First-principles data

Task: estimate the GGA-PBEsol result for Ti2WMoSi4 (Pmm2) (remark: without LO-TO splitting).
Answer: highest phonon wavenumber at q = 0 (without LO–TO splitting) 437 cm-1